Crystal	Symmetry	Functional	Remark	Energy of mixing from Cu2HfS3 and Cu2HfSe3 in the P21/m structure [meV/atom]
Hf$_2$Cu$_4$Se$_5$S	Pm, #6	HSE	doubtful: it includes the strain energy of another functional's geometry	-1.709